* Co-Ga-Sn compound CoGaSn [#12]: r2SCAN ΔEf 0.03 eV per atom
* Y4SiAsSe2 [P2/m]: r2SCAN Y 4d orbital occupancy per atom 2.0, Si 3p orbital occupancy per atom 3.3, centre of gravity of the occupied Si 3p states with respect to the Fermi energy -1.90 eV, As 4s orbital occupancy per atom 1.5, centre of gravity of the occupied As 4s states with respect to the Fermi energy -11.27 eV, As 4p orbital occupancy per atom 4.0
* Dy-Ni-Ga compound DyNiGa4 [#63]: r2SCAN L* value 82, CIELAB a* 1, b* coordinate in CIELAB colour space 0.00, chroma (C*ab) 1
* Rb2BiPuSe4 (rubidium bismuth plutonium selenide) [#10]: r2SCAN+rVV10 Pu 5f orbital occupancy per atom 5.3, plutonium 5f band centre (filled states only, valence band top at zero) -0.61 eV, Se 4p orbital occupancy per atom 4.8, selenium 4p band centre (filled states only, valence band top at zero) -2.33 eV